The ligand transfer F* + HI → I* + HF, which hands I to a top La atom (originally bonded to 9 F) on LaF<sub>3</sub>(0001) surface (1.33 nm² surface cell) was studied in HSE06-D3(BJ)//r2SCAN+rVV10 (remark: r2SCAN+rVV10 missed its lab check on barriers; a higher saddle may lie on the way; a lower path may exist; a more strongly bound state lies off this path; other bonds change too; the saddle may be that of another motion), where its overall barrier including desorption (largest rise from any state to a later one) equals 0.46 eV.
S_Sb substitutional defect at a 90° Shockley partial with Sb core in GaSb [F-43m, #216] (Burgers vector 1/6⟨112⟩, line along ⟨110⟩, glide plane (111), core structure: glide set, with the double-period reconstruction, one defect per 17.3 Å of line) was studied in r2SCAN, where its S nearest-neighbour distance at the dislocation core (q = -1) equals 2.37 Å, its Loewdin partial charge of the sulfur atom at the dislocation core, for overall defect charge -1 equals -0.19 e, its separation between the most favourable binding site and the centre of the dislocation core in charge state -1 equals 3.9 Å and its excess Voronoi volume of its most stable site in the clean dislocation core, for charge state -1 equals -2.3 %.
Within r2SCAN, an O atom (bonded to 1 In and 3 Zn; 3.81 Å from the defect) at interstitial H (charge -1; as a hydroxyl; nearest metals Zn at 2.5 Å, In at 2.8 Å, Zn at 2.9 Å, Zn at 3.1 Å and In at 3.1 Å) in amorphous In-Zn oxide (In:Zn = 1:2) (remark: such values missed their lab check; a learned potential made the glass; it may ionize in a larger cell; metals trap two of the electrons, and in HSE06 such forms are almost never as stable as charge +1) is found to have a NQCC C_Q for ¹⁷O of 3.89 MHz and an electric-field-gradient (EFG) asymmetry η of 0.59.
The point defect Cr<sub>Hf</sub> in ZrHfO<sub>4</sub> [Pc, #7] (polar orthorhombic phase, Hf and Zr in alternate (001) planes, charge -1, spin 3/2, about C1 symmetry, nucleus: O with 1 Cr at 2.10 Å, 2 Zr at 2.13 to 2.30 Å and 1 Hf at 2.24 Å, 2.1 Å from the atom with the most spin) was studied in r2SCAN on HSE06 geometries (remark: in a test radical the isotropic part was over 25% off the all-electron value), where its isotropic ¹⁷O hyperfine constant A<sub>iso</sub> equals 0.84 MHz and its ¹⁷O dipolar hyperfine coupling T (A∥ = a<sub>iso</sub> + 2T) equals 0.83 MHz.
Within DD-PBE0 on HSE06 geometries, the V<sub>O</sub>–Zn<sub>Al</sub> center in sapphire (Al<sub>2</sub>O<sub>3</sub>) (charge +2, spin 1/2, about C1 symmetry, nucleus: Zn with 5 O at 1.90 to 2.01 Å, part of the defect, 2.0 Å from the atom with the most spin) is found to have a C<sub>Q</sub>(⁶⁷Zn) of 6.94 MHz and a local spin population from Voronoi analysis of 0.115 electrons.
The Ca<sub>Ga</sub>–Be<sub>Ga</sub> center in GaN (charge -1, spin 1/2, about C1 symmetry, nucleus: Be with 4 N at 1.79 to 1.81 Å, part of the defect, 1.8 Å from the atom with the most spin) was studied in HSE06, where its smallest-magnitude principal ⁹Be hyperfine value equals 2.54 MHz, its ⁹Be hyperfine eigenvalue with the intermediate magnitude equals 5.24 MHz and its ⁹Be hyperfine tensor principal value of greatest absolute size equals 6.01 MHz.
Within RPBE-D3//r2SCAN+rVV10, SiH(NMe2)3 adsorbed on bare GaAs(110) (undissociated, 0.74 molecules/nm²) (remark: the same calculation in r2SCAN+rVV10 missed its lab check) is found to have an E<sub>slab</sub>+ads − E<sub>slab</sub> − E<sub>ads</sub>,free of -0.71 eV.
The La<sub>Hf</sub>–F<sub>O</sub> center in m-HfO<sub>2</sub> (charge 0, on the O site with 3 Hf at 2.04 to 2.14 Å, atom: O with 2 Hf at 1.98 to 2.09 Å and 1 La at 2.24 Å, 2.2 Å from the defect) was studied in r2SCAN ΔSCF (remark: such values missed their lab check), where its O 1s binding energy shift with respect to the corresponding site in the pristine bulk equals -0.39 eV, its O 1s core-level binding energy shift relative to the average over O sites in the perfect crystal equals -0.64 eV, its initial-state contribution to the O 1s core-level shift relative to the same site in the perfect crystal equals -0.38 eV and its final-state term of the O 1s CLS (referenced to the equivalent site in the defect-free bulk) equals -0.01 eV.